Simulation summary

## CuGePS (space group R3m), Sn substituting for Ge, 1 in 13
GGA-PBEsol results
density of states within about 0.4 eV of the Fermi level: 0.126 states/eV per atom

## Pd-Au-Zn compound Pd6Au5Zn (space group Immm, No. 71)
PET-OMAD-S (machine-learned potential) results
shear modulus (Hill average): 42.17 GPa
Young's modulus (Hill average): 117.0 GPa
Poisson's ratio (Hill average): 0.388

## Ca-Au-Bi compound CaAuBi2 (space group P4/nmm, No. 129)
r2SCAN meta-GGA results
volume: 26.9 Å³/atom

## Hg3SSe2 (space group Cmc21, No. 36), (100)-oriented surface, 19.2 Å thick film
LAK results
electron affinity: 5.09 eV

## SrPdAs (space group P63/mmc), Co substituting for Pd, 1 in 8
optB88-vdW results
spin polarisation near the Fermi level: -15.83 %
net spin moment of the cell: 2.554 μB
largest spin moment on one atom: 1.516 μB

## scandium indium telluride (ScIn2Te4) (space group C2/m, No. 12)
rev-vdW-DF2 results
volume: 34.2 Å³/atom

## Sc5GeTe4 (space group I4/m, No. 87), (100)-oriented surface, 9.1 Å thick film
DFT-LDA results
density of states within about 0.2 eV of the Fermi level: 0.685 states/eV per atom

## Ni-Ag-Cu-Al compound Ni2AgCuAl6 (space group P3m1, No. 156), (11-20)-oriented surface, 8.2 Å thick film
HSE06 hybrid DFT results
density of states within about 0.2 eV of the Fermi level: 0.235 states/eV per atom

## AgTl2AsSe4 (space group P1), neutral As-on-Se antisite (site 3 of 4), 32-atom cell
GGA-PBEsol results
mean outward shift of the defect site's first shell of neighbours: -0.044 Å
largest shift of a host atom: 0.943 Å

## vanadium manganese silicide (V5Mn6Si) (space group Cmmm, No. 65), (010)-oriented surface, 18.0 Å thick film
GGA-PBEsol results
remark: doubtful
magnetic moment: 0.09 μB/atom

## zirconium tungsten molybdenum selenide (ZrW2MoSe8) (space group Pmm2, No. 25)
GFN1-xTB (tight binding) results
remark: doubtful: it relaxed to a cell whose proportions differ from the given one's by over 8%
volume: 20.3 Å³/atom

## hafnium zirconium tin sulfide (Hf2ZrSnS8) (space group C2/m, No. 12), ultrathin sheet, N = 3 layers
r2SCAN+D3(BJ)-ATM+SOC results
computed band gap: 1.21 eV